DFT results

When CdI2-type SiS2 [P-3m1] (applied [11-20]–[0001] shear of +3.6%) is calculated with optB88-vdW, the energy relative to the unstrained cell is 0.815 meV/atom and the shear stress is 0.384 GPa.

When PbO [Imm2] (+1.6% biaxial strain in the (001) plane) is calculated with GGA-PBEsol, the energy relative to the unstrained cell is 2.189 meV/atom and the mean in-plane stress, positive in tension is 1.110 GPa.

We ran GGA-PBEsol on rhombohedral ordered In0.2Ga0.8P0.4As0.6 [R3m] (+1.2% isotropic strain within the (0001) plane) and found that its energy relative to the unstrained cell is 3.140 meV/atom and its mean in-plane stress, positive in tension is 1.812 GPa.

When trigonal silver lithium lanthanum phosphide (AgLi2LaP2) [P-3m1] (-1.5% uniaxial strain parallel to [0001]) is calculated with LDA, the energy relative to the unstrained cell is 1.647 meV/atom and the uniaxial stress, positive in tension is -2.012 GPa.

We ran GGA-PBEsol on Al2NP [Pmn21] (-2% biaxial strain in the (001) plane) and found that its energy relative to the unstrained cell is 11.01 meV/atom and its mean in-plane stress, positive in tension is -6.167 GPa.

We ran HSE12s+SOC on orthorhombic barium copper arsenide (BaCu4As2) [Cmmm] (+1.2% isotropic strain within the (100) plane) (remark: doubtful) and found that its energy relative to the unstrained cell is 2.335 meV/atom.

We ran GGA-PBEsol on orthorhombic Al3BP3As [Pmm2] (-1.5% isotropic strain within the (001) plane) and found that its energy relative to the unstrained cell is 4.044 meV/atom and its mean in-plane stress, positive in tension is -2.388 GPa.

When orthorhombic YTeBr [Pmmn] ((001) in-plane biaxial strain of +2%, no out-of-plane cell relaxation) is calculated with r2SCAN+D3(BJ), the energy relative to the unstrained cell is 7.610 meV/atom and the mean in-plane stress, positive in tension is 1.675 GPa.

When monoclinic strontium magnesium oxide (Sr5MgO6) [C2/m] (+3% isotropic strain within the (100) plane) is calculated with r2SCAN+D3(BJ)-ATM, the energy relative to the unstrained cell is 16.61 meV/atom and the mean in-plane stress, positive in tension is 5.417 GPa.

We ran TM on palmierite-type Ba3V2O8 (-1.5% isotropic strain within the (0001) plane) and found that its energy relative to the unstrained cell is 3.111 meV/atom and its mean in-plane stress, positive in tension is -2.016 GPa.

When monoclinic calcium tungsten oxide (Ca3WO6) [C2/m] (-3% uniaxial strain parallel to [100]) is calculated with r²SCAN, the energy relative to the unstrained cell is 7.593 meV/atom and the uniaxial stress, positive in tension is -6.238 GPa.

When tetragonal ordered Mg0.5Cd0.5Se [P-4m2] (-0.75% isotropic strain within the (100) plane) is calculated with LDA, the energy relative to the unstrained cell is 0.805 meV/atom and the mean in-plane stress, positive in tension is -0.586 GPa.